Simulation summary

Task: estimate the revPBE result for WCSi [I4mm].
Answer: density of electronic states g(E) within roughly 0.2 eV on either side of the Fermi level 0.485 states/eV per atom and mean magnitude of the group velocity on the Fermi surface 4.963 10⁵ m/s

Q: What does WC give for B2 CoAl [#221]?
A: The density of electronic states g(E) within roughly 0.2 eV on either side of the Fermi level is 0.420 states/eV per atom, the mean magnitude of the group velocity on the Fermi surface is 3.201 10⁵ m/s, the free-carrier plasma energy averaged over all directions is 4.024 eV and the ⟨ρλ⟩ (orientational average) is 17.16 10⁻¹⁶ Ω m².

Q: What does GGA-PBE give for TaV [Pm-3m]?
A: The density of electronic states g(E) within roughly 0.2 eV on either side of the Fermi level is 1.732 states/eV per atom and the mean magnitude of the group velocity on the Fermi surface is 4.190 10⁵ m/s.

Q: What does r²SCAN give for hcp Cd [#194] (+0.75% biaxial strain in the (10-10) plane) (remark: doubtful)?
A: The density of electronic states g(E) within roughly 0.2 eV on either side of the Fermi level is 0.219 states/eV per atom and the ΔE vs. the undeformed cell is 0.588 meV per atom.

Task: estimate the RPBE result for AlB2-type ScB₂ [#191] (at 3 GPa).
Answer: density of electronic states g(E) within roughly 0.2 eV on either side of the Fermi level 0.299 states/eV per atom and mean magnitude of the group velocity on the Fermi surface 6.087 10⁵ m/s

Task: estimate the LDA result for α-NiS.
Answer: density of electronic states g(E) within roughly 0.2 eV on either side of the Fermi level 0.594 states/eV per atom and mean magnitude of the group velocity on the Fermi surface 3.664 10⁵ m/s

Task: estimate the GGA-PBEsol result for BaAu2 [P6/mmm] (+1% biaxial strain in the (10-10) plane, other dimensions held).
Answer: density of electronic states g(E) within roughly 0.2 eV on either side of the Fermi level 0.336 states/eV per atom, mean magnitude of the group velocity on the Fermi surface 6.115 10⁵ m/s, free-carrier plasma energy averaged over all directions 4.203 eV, ⟨ρλ⟩ (orientational average) 23.02 10⁻¹⁶ Ω m², ΔE vs. the undeformed cell 1.769 meV per atom and average of the two in-plane principal stresses (tension taken as positive) 1.053 GPa

Task: estimate the GGA-PBE result for β-LiAl (-1.5% uniaxial strain along [111]).
Answer: density of electronic states g(E) within roughly 0.2 eV on either side of the Fermi level 0.173 states/eV per atom and mean magnitude of the group velocity on the Fermi surface 5.498 10⁵ m/s

Task: estimate the r²SCAN result for YGa₂ [#191].
Answer: density of electronic states g(E) within roughly 0.2 eV on either side of the Fermi level 0.354 states/eV per atom, mean magnitude of the group velocity on the Fermi surface 6.856 10⁵ m/s, free-carrier plasma energy averaged over all directions 4.781 eV, Drude plasma frequency for light polarized in the basal plane 5.043 eV, Drude plasma energy ħω_p along the c axis 4.211 eV and ⟨ρλ⟩ (orientational average) 15.55 10⁻¹⁶ Ω m²

Q: What does revPBE give for MoWC [Pmn21]?
A: The density of electronic states g(E) within roughly 0.2 eV on either side of the Fermi level is 0.532 states/eV per atom.

Q: What does PW91 give for AlTiC₂ [#166]?
A: The density of electronic states g(E) within roughly 0.2 eV on either side of the Fermi level is 0.446 states/eV per atom and the mean magnitude of the group velocity on the Fermi surface is 4.624 10⁵ m/s.

Q: What does GGA-PBEsol give for NiAs-type PdSb?
A: The density of electronic states g(E) within roughly 0.2 eV on either side of the Fermi level is 0.466 states/eV per atom, the mean magnitude of the group velocity on the Fermi surface is 7.599 10⁵ m/s, the arithmetic mean of the Voigt and Reuss shear moduli is 34.51 GPa, the isotropic Young's modulus in the Voigt–Reuss–Hill (VRH) scheme is 94.62 GPa, the elastic modulus C11 is 159.6 GPa and the elastic modulus C12 is 114.4 GPa.

Q: What does GGA-PBE give for AlB2-type ZrB₂ [#191] (+1% biaxial strain in the (10-10) plane, other dimensions held)?
A: The density of electronic states g(E) within roughly 0.2 eV on either side of the Fermi level is 0.104 states/eV per atom.

Task: estimate the GGA-PBE result for hcp Rb.
Answer: density of electronic states g(E) within roughly 0.2 eV on either side of the Fermi level 0.766 states/eV per atom

Task: estimate the GGA-PBEsol result for CaPb3 [Pm-3m] (on the lattice of LaPb3).
Answer: density of electronic states g(E) within roughly 0.2 eV on either side of the Fermi level 0.369 states/eV per atom

Task: estimate the r²SCAN result for NaCu₂ [#191].
Answer: density of electronic states g(E) within roughly 0.2 eV on either side of the Fermi level 0.262 states/eV per atom, mean magnitude of the group velocity on the Fermi surface 10.37 10⁵ m/s, arithmetic mean of the Voigt and Reuss shear moduli 15.85 GPa, isotropic Young's modulus in the Voigt–Reuss–Hill (VRH) scheme 41.13 GPa, elastic modulus C11 92.13 GPa and elastic modulus C12 54.34 GPa

Q: What does PW91 give for LaB6 [Pm-3m]?
A: The density of electronic states g(E) within roughly 0.2 eV on either side of the Fermi level is 0.132 states/eV per atom.

Task: estimate the GGA-PBEsol result for Hf₂NbN₃ [#164].
Answer: density of electronic states g(E) within roughly 0.2 eV on either side of the Fermi level 0.335 states/eV per atom, free-carrier plasma energy averaged over all directions 8.213 eV, Drude plasma frequency for light polarized in the basal plane 8.629 eV, Drude plasma energy ħω_p along the c axis 7.309 eV, ⟨ρλ⟩ (orientational average) 6.984 10⁻¹⁶ Ω m² and ρλ figure of merit for basal-plane transport 6.205 10⁻¹⁶ Ω m²

Q: What does r²SCAN give for L10 NiCu (remark: doubtful)?
A: The density of electronic states g(E) within roughly 0.2 eV on either side of the Fermi level is 1.043 states/eV per atom.

Task: estimate the GGA-PBEsol result for ZrNb₃C₄ [#47].
Answer: density of electronic states g(E) within roughly 0.2 eV on either side of the Fermi level 0.359 states/eV per atom

Task: estimate the r²SCAN result for TaVN₂ [#187].
Answer: density of electronic states g(E) within roughly 0.2 eV on either side of the Fermi level 0.259 states/eV per atom, mean magnitude of the group velocity on the Fermi surface 3.032 10⁵ m/s, arithmetic mean of the Voigt and Reuss shear moduli 215.3 GPa, isotropic Young's modulus in the Voigt–Reuss–Hill (VRH) scheme 533.9 GPa, elastic modulus C11 635.9 GPa and elastic modulus C12 199.9 GPa

Q: What does LDA (VWN) give for LaAlGe [#109] (at 1.5 GPa) (remark: doubtful)?
A: The density of electronic states g(E) within roughly 0.2 eV on either side of the Fermi level is 0.184 states/eV per atom.

Q: What does r²SCAN give for VTa₂C₃ [#164]?
A: The density of electronic states g(E) within roughly 0.2 eV on either side of the Fermi level is 0.401 states/eV per atom.

Q: What does GGA-PBE give for Ta₃Ni [#221]?
A: The density of electronic states g(E) within roughly 0.2 eV on either side of the Fermi level is 1.206 states/eV per atom and the mean magnitude of the group velocity on the Fermi surface is 3.411 10⁵ m/s.

In the lab, Li (bcc, Im-3m) shows a Young's modulus of 11.7 GPa. In the lab, Li (phase not stated) shows a shear modulus of 4.24 GPa (83 K).
Task: estimate the GGA-PBEsol result for Li [Fm-3m].
Answer: density of electronic states g(E) within roughly 0.2 eV on either side of the Fermi level 0.496 states/eV per atom, mean magnitude of the group velocity on the Fermi surface 7.958 10⁵ m/s, arithmetic mean of the Voigt and Reuss shear moduli 5.67 GPa, isotropic Young's modulus in the Voigt–Reuss–Hill (VRH) scheme 14.96 GPa, elastic modulus C11 16.18 GPa and elastic modulus C12 12.46 GPa

Q: What does PW91+SOC give for ZrIn [P4/nmm]?
A: The density of electronic states g(E) within roughly 0.2 eV on either side of the Fermi level is 1.247 states/eV per atom and the mean magnitude of the group velocity on the Fermi surface is 3.080 10⁵ m/s.

Task: estimate the WC result for CsCl-type YAg.
Answer: density of electronic states g(E) within roughly 0.2 eV on either side of the Fermi level 0.646 states/eV per atom and mean magnitude of the group velocity on the Fermi surface 5.479 10⁵ m/s

Q: What does vdW-DF-cx give for rock-salt TiC [Fm-3m]?
A: The density of electronic states g(E) within roughly 0.2 eV on either side of the Fermi level is 0.149 states/eV per atom, the free-carrier plasma energy averaged over all directions is 3.595 eV and the ⟨ρλ⟩ (orientational average) is 23.54 10⁻¹⁶ Ω m².

Q: What does GGA-PBE give for hcp Mg [#194] (+0.5% biaxial strain in the (0001) plane)?
A: The density of electronic states g(E) within roughly 0.2 eV on either side of the Fermi level is 0.426 states/eV per atom, the free-carrier plasma energy averaged over all directions is 7.860 eV, the Drude plasma frequency for light polarized in the basal plane is 7.652 eV, the Drude plasma energy ħω_p along the c axis is 8.260 eV, the ⟨ρλ⟩ (orientational average) is 9.437 10⁻¹⁶ Ω m² and the ρλ figure of merit for basal-plane transport is 9.780 10⁻¹⁶ Ω m².

Q: What does GGA-PBE give for HfZrTi₂N₄ [#99]?
A: The density of electronic states g(E) within roughly 0.2 eV on either side of the Fermi level is 0.403 states/eV per atom.

Q: What does GGA-PBE give for TaC [#189] (on the lattice of TaN)?
A: The density of electronic states g(E) within roughly 0.2 eV on either side of the Fermi level is 0.651 states/eV per atom.

Task: estimate the r²SCAN result for WMo₂ [#139] (on the lattice of TiMo2).
Answer: density of electronic states g(E) within roughly 0.2 eV on either side of the Fermi level 0.521 states/eV per atom, mean magnitude of the group velocity on the Fermi surface 7.482 10⁵ m/s, free-carrier plasma energy averaged over all directions 7.925 eV, Drude plasma frequency for light polarized in the basal plane 7.944 eV, Drude plasma energy ħω_p along the c axis 7.887 eV and ⟨ρλ⟩ (orientational average) 7.155 10⁻¹⁶ Ω m²